DFT results

Task: estimate the PBEsol result for hexagonal SrPt2Ga3 (P6/mmm).
Answer: volume 18.4 Å^3/atom